Fe₇Co₂Al₃ in Immm, Immm configuration, 33% heteroatomic pairs
functional: r²SCAN
remark: doubtful: it includes the strain energy of another functional's geometry
energy relative to the Immm order with 67% unlike pairs: -70.95 meV/atom

Zn2Sc2S2Se3 in P-3m1, on the lattice of Zn2Al2S2Se3
functional: HSE06+D3(BJ)
calculated smallest direct gap: 1.423 eV